Computed values

r²SCAN+rVV10 predicts that lanthanum- and cerium-doped Pca2_1 ZrO2 with the two dopants on 6.25% and 3.12% of the cation sites respectively and 1.56% of the O sites vacant for charge compensation (stress-free, one quasi-random Zr29La2CeO63 cell, single domain, axis 1 the long one and 3 along the polarization as counted from fluorite) (remark: not checked against measurements) has an elastic stiffness constant C11 of 336 GPa, an elastic stiffness constant C22 of 353 GPa, an elastic stiffness constant C33 of 356 GPa, an elastic stiffness constant C23 of 124 GPa, an elastic stiffness constant C13 of 111 GPa and an elastic stiffness constant C12 of 134 GPa. HSE06 gives wurtzite GaN with titanium substituted on 18.8% of cation sites and a compensating cation-vacancy concentration of 6.25% of cation sites (stress-free, one quasi-random Ga36Ti9N48 cell, single domain) (remark: not checked against measurements) an elastic stiffness constant C11 of 299 GPa, an elastic stiffness constant C12 of 126 GPa, an elastic stiffness constant C13 of 99 GPa, an elastic stiffness constant C33 of 300 GPa and an elastic stiffness constant C44 of 83 GPa. r²SCAN+rVV10 predicts that lutetium-doped Hf0.5Zr0.5O2 in the polar Pca2_1 phase, Lu on 18.8% of cation sites with compensating V_O on 4.69% of O sites (stress-free, one quasi-random Hf13Zr13Lu6O61 cell, single domain, axis 1 the long one and 3 along the polarization as counted from fluorite) (remark: not checked against measurements; the polar phase is strongly distorted) has an elastic stiffness constant C11 of 358 GPa, an elastic stiffness constant C22 of 389 GPa, an elastic stiffness constant C33 of 390 GPa, an elastic stiffness constant C23 of 135 GPa, an elastic stiffness constant C13 of 118 GPa and an elastic stiffness constant C12 of 139 GPa. HSE06 gives Mg-doped polar orthorhombic (Pca2_1) Hf0.5Zr0.5O2 with Mg on 3.12% of cation sites, compensating vacancies on 1.56% and uncompensated vacancies on 3.12% of the O sites (stress-free, one quasi-random Zr16Hf15MgO61 cell, single domain, axis 1 the long one and 3 along the polarization as counted from fluorite) (remark: not checked against measurements) an elastic stiffness constant C11 of 322 GPa, an elastic stiffness constant C22 of 388 GPa, an elastic stiffness constant C33 of 384 GPa, an elastic stiffness constant C23 of 123 GPa, an elastic stiffness constant C13 of 93 GPa and an elastic stiffness constant C12 of 122 GPa.